compound, space group, functional, energy of formation [eV per atom]
BaCuZnAs2, P4/nmm, r2SCAN, -0.71